Computed values

| Formula | Symmetry | Functional | Work function φ [eV] |
|---|---|---|---|
| Bi2GaRh3(20-21) slab | P-62m | DFT (r2SCAN) | 4.36 |